Simulation summary

## TeS (P1), P = 1.5 GPa
PBEsol results
remark: doubtful
shortest distance from S to its first shell of neighbours: 2.102 Å